{"formula": "interstitial N in the Ir(111) subsurface", "case": "weakest-bound N at 5.2 atoms/nm² (3/cell), most stable subsurface site at depth ≤ 2.15 Å, others still adsorbed", "xc": "rev-vdW-DF2", "height of N above the clean surface's top atoms [Å]": -0.44, "distance from N to the nearest Ir [Å]": 1.92, "distance from N to the nearest other N of the layer [Å]": 3.43, "Bader charge of N [e]": -0.81}
{"formula": "substitutional N atom in the top layer of Mo(111)", "case": "structural relaxation displaces nitrogen from the site", "xc": "rev-vdW-DF2", "height of N above the clean surface's top atoms [Å]": -0.48, "displacement of N from the lattice site [Å]": 1.10, "distance from N to the nearest Mo [Å]": 2.05, "Bader charge of N [e]": -1.26, "largest displacement of a host atom [Å]": 0.19}
{"formula": "transition state for diffusion of N into the Si-terminated C54-TiSi2(111) surface", "case": "axes a < b < c, the most weakly bound atom of an adsorbed layer of 4.4 N atoms/nm² (3 per cell), with the others left on the surface, between its most stable site up to 2.15 Å deep and that 2.15 to 4.3 Å deep", "xc": "rev-vdW-DF2", "remark": "the clean surface is partly reconstructed", "height of N above the clean surface's top atoms [Å]": -2.07, "distance from N to the nearest Si [Å]": 1.72, "distance from N to the nearest Ti [Å]": 1.90, "distance from N to the nearest other N of the layer [Å]": 3.62, "Bader charge of N [e]": -1.76}
{"formula": "subsurface interstitial N under the Rh(100) surface", "case": "1.7 N atoms/nm², most stable site 2.15 to 4.3 Å deep", "xc": "rev-vdW-DF2", "height of N above the clean surface's top atoms [Å]": -3.67, "distance from N to the nearest Rh [Å]": 2.00, "Bader charge of N [e]": -0.83}
{"formula": "N in place of one Si atom 2.7 Å below the Si-terminated IrSi(011) surface", "case": "axes b < a < c, N relaxes off the site", "xc": "rev-vdW-DF2", "height of N above the clean surface's top atoms [Å]": -2.55, "displacement of N from the lattice site [Å]": 0.97, "distance from N to the nearest Ir [Å]": 1.99, "Bader charge of N [e]": -0.76, "largest displacement of a host atom [Å]": 1.11}
{"formula": "N_Ti in TiSi(210) (Si/Ti-terminated, site depth 0.4 Å)", "case": "axes b < c < a, N relaxes off the site", "xc": "rev-vdW-DF2", "height of N above the clean surface's top atoms [Å]": -1.55, "displacement of N from the lattice site [Å]": 1.64, "distance from N to the nearest Si [Å]": 1.92, "distance from N to the nearest Ti [Å]": 2.00, "Bader charge of N [e]": -1.87, "largest displacement of a host atom [Å]": 0.37}
{"formula": "N in place of one Si atom 0.6 Å below the Si-terminated hexagonal MoSi2(10-11) surface", "case": "structural relaxation displaces nitrogen from the site", "xc": "rev-vdW-DF2", "remark": "metastable, as a structure with a displaced host atom lies over 1 eV lower", "height of N above the clean surface's top atoms [Å]": -0.33, "displacement of N from the lattice site [Å]": 1.48, "distance from N to the nearest Mo [Å]": 1.81, "Bader charge of N [e]": -0.93, "largest displacement of a host atom [Å]": 1.04}
{"formula": "subsurface interstitial N under the Ta(110) surface", "case": "1.6 N atoms/nm², most stable site 2.15 to 4.3 Å deep", "xc": "rev-vdW-DF2", "height of N above the clean surface's top atoms [Å]": -3.38, "distance from N to the nearest Ta [Å]": 2.03, "Bader charge of N [e]": -1.69}
{"formula": "nitrogen interstitial in the subsurface region of RuAl(100) (Al-terminated)", "case": "most stable subsurface site at depths of 2.15 to 4.3 Å, 1.4 N per nm²", "xc": "rev-vdW-DF2", "height of N above the clean surface's top atoms [Å]": -4.24, "distance from N to the nearest Al [Å]": 1.82, "distance from N to the nearest Ru [Å]": 2.12, "Bader charge of N [e]": -1.65}
{"formula": "N adatom on Ru(0001)", "case": "1.7 N/nm², most stable site", "xc": "rev-vdW-DF2", "height of N above the clean surface's top atoms [Å]": 1.06, "distance from N to the nearest Ru [Å]": 1.92, "Bader charge of N [e]": -0.83}
{"formula": "one nitrogen atom incorporated on the nickel sublattice of NiSi at 0.3 Å below the Ni/Si-terminated (111) face", "case": "off-site relaxation of N, indices for a cell with b < a < c", "xc": "rev-vdW-DF2", "height of N above the clean surface's top atoms [Å]": 0.23, "displacement of N from the lattice site [Å]": 1.39, "distance from N to the nearest Si [Å]": 1.80, "Bader charge of N [e]": -2.13, "largest displacement of a host atom [Å]": 0.84}
{"formula": "one nitrogen atom incorporated on the aluminum sublattice of Al₃Sc at 2.5 Å below the Al/Sc-terminated (111) face", "case": "structural relaxation displaces nitrogen from the site", "xc": "rev-vdW-DF2", "height of N above the clean surface's top atoms [Å]": -1.20, "displacement of N from the lattice site [Å]": 2.26, "distance from N to the nearest Al [Å]": 1.98, "distance from N to the nearest Sc [Å]": 2.07, "Bader charge of N [e]": -2.30, "largest displacement of a host atom [Å]": 0.30}